Cu2CdZnO4 [No. 121]
functional: DFT (PBEsol)
formation energy: -0.85 eV/atom

Ir4Ga3Al [No. 123]
functional: DFT (r2SCAN)
formation energy: -0.58 eV/atom

WMoGe2Si2 [No. 8]
functional: SCAN
remark: doubtful: it includes the strain energy of another functional's geometry
formation energy: -0.21 eV/atom

YZn2Al2 [I4/mmm]
functional: r2SCAN-L
formation energy: -0.44 eV/atom

SrAg2S2 [P-3m1]
functional: SevenNet-0 (machine-learned potential)
formation energy: -0.90 eV/atom

In3VO4 [Imm2]
functional: DFT (PBEsol)
formation energy: -1.46 eV/atom

Li9NSe3 [No. 221]
functional: hybrid DFT (HSE06)
formation energy: -1.09 eV/atom

InSnSb [No. 216]
functional: PBEsol+D3(BJ)
formation energy: 0.16 eV/atom

Sr7CaN4 [No. 160]
functional: DFT (PBEsol)
formation energy: -0.65 eV/atom

Pb3ZnSeTe3 [No. 8]
functional: vdW-DF-cx
remark: doubtful: it includes the strain energy of another functional's geometry
formation energy: -0.35 eV/atom

BaGa2O4 [No. 182]
functional: SevenNet-0 (machine-learned potential)
formation energy: -2.24 eV/atom

Y2Au2Ga [No. 65]
functional: r2SCAN+SOC
formation energy: -0.86 eV/atom

CaSn3Se4 [No. 221]
functional: PET-OMAD-S (machine-learned potential)
formation energy: -0.85 eV/atom

InGaGe2O7 [No. 74]
functional: MACE-MPA-0 (machine-learned potential)
formation energy: -1.73 eV/atom

Ca3AlGa2Si2NbO14 [No. 5]
functional: DFT (PBEsol)
formation energy: -2.82 eV/atom

Ba2YSbO6 [No. 148]
functional: SevenNet-l3i5+D3(BJ) (machine-learned potential)
formation energy: -2.79 eV/atom

Cu4Zn2Si2Se5S3 [No. 1]
functional: DFT (r2SCAN)
formation energy: -0.56 eV/atom

V5W3 [Cmmm]
functional: PET-MAD-S 1.6 (machine-learned potential)
formation energy: -0.11 eV/atom

ZrCoAl5 [No. 123]
functional: r2SCAN-L
formation energy: -0.52 eV/atom

InF3 [No. 167]
functional: DFT (LDA)
remark: doubtful: it relaxed to a cell whose proportions differ from the given one's by over 8%
formation energy: -2.68 eV/atom
measured: formation enthalpy -1189.9 kJ/mol (298 K)

Ag2HgSnS3Se [No. 8]
functional: vdW-DF3-opt1
formation energy: -0.26 eV/atom

LiTaF6 [No. 225]
functional: DFT (PBEsol)
formation energy: -3.25 eV/atom

Zn5CdS4Te2 [No. 8]
functional: DFT (r2SCAN)
formation energy: -0.78 eV/atom

Au3Al2GaSe6 [No. 12]
functional: DFT (PBEsol)
formation energy: -0.40 eV/atom

MgCu2SnSe4 [No. 82]
functional: PET-OMAD-S (machine-learned potential)
formation energy: -0.49 eV/atom

TaTiSi [No. 139]
functional: optB88-vdW
formation energy: -0.51 eV/atom

Pb4SeTe3 [Pmmm]
functional: r2SCAN+SOC
remark: doubtful: it includes the strain energy of another functional's geometry
formation energy: -0.44 eV/atom

Zn2Sn2As3Sb [No. 5]
functional: PET-MAD-S 1.6 (machine-learned potential)
formation energy: -0.21 eV/atom

InAlPAs [No. 160]
functional: MS2
remark: doubtful: it includes the strain energy of another functional's geometry
formation energy: -0.44 eV/atom

SrCaYAgSe4 [No. 10]
functional: MS0
formation energy: -1.70 eV/atom

Y3Sc2InN6 [No. 156]
functional: DFT (LDA)
remark: doubtful: it includes the strain energy of another functional's geometry
formation energy: -1.84 eV/atom

Sr2Ca2AsS2Cl [No. 44]
functional: DFT (PBEsol)
formation energy: -1.94 eV/atom